DFT results

Calculations on tetragonal HfO<sub>2</sub> with PBEsol (remark: doubtful: it includes the strain energy of another functional's geometry) yield a total energy relative to the CaF₂-type structure of -24.10 meV atom⁻¹.